Calculated properties

Crystal & Symmetry & Case & Method & Result \\
\hline
SrPdIn4 & Cmcm & (010) surface, ending in half a plane of In over In & DFT (r2SCAN) & shift of the outer In atoms toward the vacuum, relative to the slab midplane -0.23 Å \\
(100)-oriented orthorhombic BaAg$_{2}$Te$_{2}$ surface & Pnma & top layer Ba, then Te & r²SCAN+rVV10 & tensile surface stress τ averaged over in-plane directions -0.8 N/m \\